First-principles data

crystal	space group	system	lab value	method	result
ZrTiSi4	C2/m	-	-	PBEsol	theoretical band gap 0.0 eV
NbMo3	Fm-3m	-	-	WC	formation energy -0.1 eV/atom
Ag5In	P-6m2	-	-	optB86b-vdW	formation energy 0.0 eV/atom
Hf2SnSe4Te2	P3m1	-	-	rVV10	density of states within about 0.2 eV of the Fermi level 0.234 states/eV per atom; shear modulus (Hill average) 14.64 GPa; Young's modulus (Hill average) 37.97 GPa; elastic constant C11 81.84 GPa; elastic constant C12 25.47 GPa; elastic constant C13 12.85 GPa
Ba2Rh4Ga2AsP	Amm2	-	-	r2SCAN	formation energy -0.9 eV/atom
CaNb2O6	C2/m	-	CaNb2O6 (fersmite, Pbcn): refractive index = 2.1 (single crystal, middle principal value)	PBEsol	lowest optical phonon at the zone centre (negative if imaginary) 139.8 cm⁻¹; mean electronic relative permittivity 4.289; mean lattice thermal conductivity at 300 K 5.803 W/(m K); mean lattice thermal conductivity at 300 K with a single isotope of each element 5.815 W/(m K); long-wavelength refractive index (mean over directions) 2.071
PdPt5Ag2	Immm	+1.6% uniaxial strain along [001]	-	HSE06	volume 16 Å³/atom
Sc2CH2	P-3m1	+1% biaxial strain in the (0001) plane, other dimensions held	-	PBEsol	lowest optical phonon at the zone centre (negative if imaginary) 215.2 cm⁻¹